Computed values

1. AuSbSSe in Amm2, at 0.5 GPa: PW91 density of states within about 0.2 eV of the Fermi energy 0.238 states/eV per atom, Fermi velocity averaged over the Fermi surface 8.074 10⁵ m/s
2. GaBNP in P-6m2: rev-vdW-DF2 density of states within about 0.2 eV of the Fermi energy 0.259 states/eV per atom
3. Bi₄MnHfCa₂ in P-4m2: r2SCAN magnetization M 0.36 Bohr magnetons per atom
4. Ag₂Mg₃Se₄ in P-43m: PET-OMat-S (machine-learned potential) K0 47 GPa
5. Al₂GaSb₃ in Imm2, uniaxial strain ∥ [010]: +2.25%: PBEsol d_max from Al to its first coordination shell 2.690 angstrom, mean ε_trans -0.583 %
6. low cristobalite (silica), uniaxial strain ∥ [110]: -2%: PBE0@PBE calculated E_gap 8.06 eV [lab value: unstrained SiO2 (phase not stated): band gap = 9.0 eV (indirect)]
7. TaPtSe4 in P2/m, at 1 GPa: vdW-DF mean atomic volume 24.6 A^3/atom
8. Hf₂VS₃Se₃ in P3m1: PBEsol largest atomic spin magnetic moment 1.160 μ_B
9. ScAlP2 in P4/mmm: HSE06 calculated E_gap 0.00 eV
10. Al₃P₂As in P3m1: r2SCAN mean atomic volume 21.3 A^3/atom
11. fluorite zirconia: PBE unit-cell edge length a 5.116 angstrom, crystal density 6.113 g/cc, average nearest-neighbor distance 2.215 angstrom, min. Zr–1NN distance 2.215 angstrom, d_max from Zr to its first coordination shell 2.215 angstrom [lab value: a = 5.11 Å (cubic), density = 5.9 g/cm³ (cubic, stabilised with CaO)]
12. WMo in Cmme, at 3 GPa: EAM (force field) mean atomic volume 15.6 A^3/atom